When dissociative ionization of gaseous W(CO)(NO) by electron impact to give W(NO) + CO⁺ + 2 e⁻ is calculated with PBE0-D3(BJ)//ωB97X-D3(BJ) (remark: not checked against measurements; a ground state's spin is unsure), the thermochemical threshold at 0 K is 15.74 eV. We ran r2SCAN+rVV10 on the reaction O-H* + HfCl4 → O-HfCl3* + HCl at a full inhibitor layer of butanethiol (bound by BuSH + OH* → C4H9S* + H2O; 2.7 per nm²) on a-TiO2 slab with 4.1 surface OH per nm² (lateral cell area: 1.46 nm²) (remark: not checked against measurements; one patch of a glass that a learned potential made) and found that its reaction energy with the products still adsorbed, referenced to the separated reactants is -1.02 eV and its net reaction energy with reactants and products at infinite separation is -0.47 eV. When the aqueous conversion of [Cu(C6H5O2)(H2O)3]⁺ (square pyramidal, doublet, ligand bound by 1 phenolic O and 1 phenolic OH, protonated at coordinated phenolic O) to [Cu(C6H5O2)(H2O)5]⁺ (octahedral, doublet, ligand bound by 1 phenolic O, protonated at phenolic O) (balanced by liquid water; ligand, in any protonation state: catecholate) is calculated with LC-ωPBE-D3(BJ)/SMD//B3LYP-D4 with no outer waters (remark: not checked against measurements), the ΔG° at 25 °C is 22.0 kJ/mol. When the band of the bend of CH bonded to two C and Ru (mixed with the C-C stretch of CH bonded to two C and Ru; the highest in wavenumber of 5 such; 2 modes per cell) at the reacting site after the step O-H* + RuCp2 → O-Ru(C5H5)* + CpH on hydroxylated (101) face of α-cristobalite SiO2 with 4.9 OH nm⁻² present as single silanols (lateral cell size 1.6 nm²) is calculated with r2SCAN+rVV10 (remark: not checked against measurements; the product may have lower forms), the IR intensity per cell with the field normal to the surface is 0.7 km/mol.